a free-standing (001) slab of polar orthorhombic (Pca21) Hf0.5Zr0.5O2 with 6 cation layers (spontaneous polarization along c, Hf and Zr on alternating atomic planes, positive surface decorated with Cl⁻ and negative surface with H⁺, each at 1 per 26 Å²) was studied in r2SCAN+rVV10 (remark: not checked against measurements), where its cation layer 1–2 spacing change vs. bulk (layer 1 at the positive polar face) equals -6.6 %, its cation layer 2–3 spacing change vs. bulk (layer 1 at the positive polar face) equals -1.2 %, its cation layer 3–4 spacing change vs. bulk (layer 1 at the positive polar face) equals -0.8 %, its cation layer 4–5 spacing change vs. bulk (layer 1 at the positive polar face) equals 0.3 % and its cation layer 5–6 spacing change vs. bulk (layer 1 at the positive polar face) equals -1.3 %. The reaction N-AlMe2* + H → N-AlMe* + CH4 (ligand's removal by a hydrogen atom; following N-H* + AlMe3 → N-AlMe2* + CH4; the grafted Al is bonded to one N and one NH2 of the surface) on AlN(10-10) with adsorbed NH2 (one per top Al) and H (one per top N) (slab model with a 0.93 nm² lateral cell) was studied in ωB97M-V//r2SCAN+rVV10 (remark: not checked against measurements), where its adsorption energy before reaction (negative if bound) equals -0.05 eV, its reaction energy with both reactants and products at infinite separation equals -0.96 eV, its E_rxn with the gaseous product still adsorbed, relative to the separated reactants equals -1.14 eV and its desorption energy of the volatile product equals 0.17 eV. Within HSE06 on r2SCAN geometries, an O atom (neighbours Zn at 1.97 Å (which has 4 O), In at 2.05 Å (4 O), In at 2.06 Å (5 O); 2.92 Å from the defect) at an O vacancy holding one H (charge 0; as H on metal; the missing O was bonded to 2 In and 1 Zn; nearest metals Zn at 1.8 Å, In at 2.1 Å, In at 2.3 Å, In at 3.4 Å and Zn at 3.4 Å) in amorphous In-Ga-Zn oxide (In:Ga:Zn = 2:1:3) (remark: a learned potential made the glass; it may ionize in a larger cell; this form is never the stable one in HSE06) is found to have a local s spin magnetization inside the PAW sphere of 0.004 electrons and a spin-up minus spin-down p occupancy of the atom's PAW sphere of 0.064 electrons. The reaction N-H* + Hf(OtBu)4 → N-Hf(OtBu)3* + tBuOH (Hf(OtBu)4 = tetrakis(tert-butoxo)hafnium) at a full inhibitor layer of acetylacetone (enol) (bound by Hacac + NH2* → C5H7O2* + NH3; 3.4 per nm²), less one molecule per cell, on amorphous Si3N4 surface with 4.3 NH2 nm⁻² and 4.3 NH nm⁻² (1.16 nm² of surface per supercell) was studied in r2SCAN+rVV10 (remark: not checked against measurements; its edge-sharing tetrahedra may be unusually reactive; one patch of a glass that a learned potential made; the slab has a lower form), where its ΔE_rxn (separated reactants → adsorbed products) equals 2.48 eV and its reaction energy to the fully separated products, referenced to the separated reactants equals 1.37 eV. the reaction CH2NH2* → CHNH2* + H* on Ni/Si-terminated NiSi(111) was studied in rev-vdW-DF2 (remark: this method missed its lab check), where its barrier height from the adsorbed reactant to the transition state equals 1.32 eV. the third transition state in the aqueous cleavage of the Si-O bond of Si(CH3)(OH)2-OH (a cluster model of a low-k organosilicate) by HF2⁻ (3 further explicit waters, etchant at 1 mol/L, associative path; at this point: Si-O breaks) was studied in B3LYP-D4/C-PCM, where its Si–O(leaving group) distance equals 2.260 Å and its imaginary frequency magnitude equals 117 cm-1. Within RPBE//rev-vdW-DF2, the reaction Rh(cod)(Cp)* → Rh(Cp)* + cod* on Rh(111) precovered with 5.1 O per nm² (1.57 nm² cell, cod: 1,5-cyclooctadiene) (remark: any barrier to entering the layer is left out; DFT didn't follow the whole path) is found to have an apparent activation barrier, referenced to the gas-phase reactant of 2.19 eV. Within CCSD(T)//ωB97X-D3(BJ), the gas-phase dissociative ionization e⁻ + C3F3 → CF2⁺ + C2F + 2 e⁻ (parent molecule: trifluoropropargyl radical) (remark: not checked against measurements) is found to have a thermochemical reaction threshold ΔE(0 K) of 15.35 eV.